Calculated properties

compound; space group; case; theory; result
V6CrHg2; #139; -; r²SCAN; volume per atom 15 A^3/atom
Ba2SrH4Cl2; #139; -; r²SCAN; volume per atom 21 A^3/atom
MgGa3GeN5; #36; -; r²SCAN; "shear elastic modulus 102 GPa; elastic modulus (E) 257 GPa"
Li3BiMg2O6; #12; (10-1)-oriented surface; r2SCAN+rVV10; surface energy per unit area 1.1 J/m2
Tl2Sr2TiNb2O10; #42; -; r²SCAN; magnetization M 0.0 μ_B/atom
Pd5Pb3; #15; (33-1)-oriented surface; r²SCAN; work function φ 4.4 eV
MgIr2S4; #227; (100)-oriented surface; r²SCAN; surface energy per unit area 1.1 J/m2
AlSi2B2O5N2(OH); C2; -; r²SCAN; formation enthalpy -2.4 eV/atom